Nb3Se2 (I4/mmm), scheme: MBD-FI, parts: layers by the tool for HSE06 with many-body dispersion => exfoliation energy (HSE06, no vdW correction) -0.9 meV/Å²
ZrSiTe (No. 129), scheme: MBD-FI, parts: layers by the tool for HSE06 with many-body dispersion => exfoliation energy (HSE06, no vdW correction) -2.9 meV/Å²